Compound & System & Functional & Result \\
\hline
Si(100)-(2×1) with one Si–NH$_{2}$ and one Si–H on every dimer (same-side NH$_{2}$ ordering along the row) & reaction N-H* + AlMe2(OiPr) → N-AlMe(OiPr)* + CH4 (first ligand exchange), simulation box cross-sectional area: 1.18 nm2 & r²SCAN+rVV10 & ZPE(TS) − ZPE(adsorbed reactants) -0.13 eV; zero-point energy of the transition state relative to that of the isolated reactants -0.06 eV; ZPE(adsorbed pre-reaction complex) − ZPE(separated reactants) 0.07 eV; ZPE contribution to ΔE$_{rxn}$ (separated products relative to separated reactants) 0.00 eV \\
α-cristobalite SiO$_{2}$(101) with single silanols (one OH per surface Si) at 4.9 per nm² & reaction O-Zr(NMe2)3* + H2O + H2O → O-Zr(NMe2)2(OH)* + HNMe2 + H2O (co-reactant's ligand exchange; following O-H* + Zr(NMe2)4 → O-Zr(NMe2)3* + HNMe2; the grafted Zr is bonded to one O and one OH of the surface), slab model with a 1.63 nm² lateral cell & r²SCAN+rVV10 & difference in zero-point energy between the transition state and the adsorbed state -0.14 eV; ΔZPE of the transition state relative to the separated reactants 0.08 eV; zero-point correction to the co-adsorption energy of both molecules before reaction 0.22 eV; ZPE(separated products) − ZPE(separated reactants) 0.10 eV \\